DFT results

Within HISS+SOC, C26H26Br2N2S3 (space group P-1) is found to have a theoretical band gap of 1.7 eV.
ordered BBr1.5I1.5 (space group P-6) (under an applied pressure of 1 GPa) was studied in evGW0@PBEsol, where its theoretical band gap equals 4.6 eV.